First-principles data

We ran ωB97M-V/SMD//B3LYP-D4 with no outer waters on aqueous [Ba(C6H4O2)(OH)(H2O)6]⁻ (distorted capped square antiprismatic, singlet, ligand bound by 2 phenolic O; ligand, in any protonation state: catecholate) and found that its highest Wiberg bond order from Ba to the ligand's phenolic O is 0.05, its barium–hydroxo Wiberg bond order (WBO) is 0.05 and its max. WBI(Ba–OH2) is 0.04.